Computed values

Crystal  Space group  System  Method  Remark  Result
Cd11Zn4NbTe16  Fmm2, No. 42  -  r2SCAN+rVV10  -  calculated band gap 0.06 eV
antiperovskite Mg3AsN  Pm-3m, No. 221  -  r2SCAN meta-GGA  no self-trapped carrier was found  hole self-trapping energy 0.00 eV
AlGeSe3  P-31m  neutral Se vacancy  r2SCAN+rVV10  -  change of the net moment by a vacancy 0.00 μB
AgAlTeSe  I212121, No. 24  start: r²SCAN  GW (G0W0@r2SCAN)  -  calculated band gap 2.35 eV
LaMg8Al4  I4/mmm, No. 139  -  r2SCAN meta-GGA  -  density 2.62 g/cm³; energy above competing phases 55 meV/atom; cohesive energy 2.56 eV/atom; states at Fermi level 0.34 per eV per atom
(011)-oriented CsLuHgTe3 surface  Cmcm, No. 63  -  r2SCAN+rVV10  -  surface energy 0.39 J/m2
Bi2SeS2  Pnma, No. 62  -  r2SCAN+rVV10  -  volume 26.1 Å³/atom
InGe6Se8  R-3, No. 148  -  r2SCAN+rVV10  -  volume 25.2 Å³/atom
(100)-oriented NiGeTeO6 surface  P42nm, No. 102  -  r2SCAN+U  -  surface energy 1.30 J/m2
wurtz-stannite Cu2MgSiS4  -  Na_{i} center  the study of a defect in HSE06 (with r2SCAN's lattice and size correction)  -  defect's donor level by HSE06, below the conduction-band bottom 0.69 eV; defect's acceptor level by HSE06, above the valence-band top 2.43 eV; defect's deepest level by HSE06, from the nearer band edge 0.69 eV
Ba4TiAs4  P-43n, No. 218  -  r2SCAN+rVV10  -  shear modulus 19 GPa; Young's modulus 50 GPa
wurtzstannite copper cadmium germanium sulfide  -  -  a search for surface states (r2SCAN)  -  calculated reach of empty surface states into the gap 0.00 eV; calculated reach of filled surface states into the gap 0.00 eV; calculated part of the gap that surface states fill 0.00 eV